crystal & space group & case & theory & remark & result \\
\hline
Ga$_3$BP$_4$ & R3m, rhombohedral & uniaxial strain ε = +1% along [0001] & PBEsol & - & volume 18.0 Å³/atom \\
CsAg$_2$ScP$_2$O$_8$ & P$\bar{3}$m1, trigonal & - & HSE12 & - & lowest optical phonon at the zone centre (negative if imaginary) -167.3 cm⁻¹ \\
Zr$_3$As$_2$O$_3$ & Cmcm, orthorhombic & - & PBEsol & - & energy of formation -2.02 eV/atom \\
Ti$_4$HfRu & P4/mmm, tetragonal & - & TM & - & density of states within about 0.2 eV of the Fermi level 1.194 states/eV per atom \\
KCuH$_2$ & I$\bar{4}$2d, tetragonal & - & PBEsol & - & lowest optical phonon at the zone centre (negative if imaginary) 78.78 cm⁻¹; mean electronic relative permittivity 5.502; long-wavelength refractive index (mean over directions) 2.346; birefringence (extraordinary less ordinary index) 0.013 \\
MgGa2SiN4 & I-42m & at 6 GPa & r2SCAN & without LO-TO splitting & top optical phonon 835 cm-1 \\
ordered In$_2$Al$_{0.5}$Ga$_{0.5}$N$_2$Sb & P1, triclinic & - & r2SCAN+SOC & - & density of states within about 0.4 eV of the Fermi level 0.201 states/eV per atom \\
AgAlS$_2$ & P3m1, trigonal & - & r2SCAN & - & energy of formation -0.86 eV/atom \\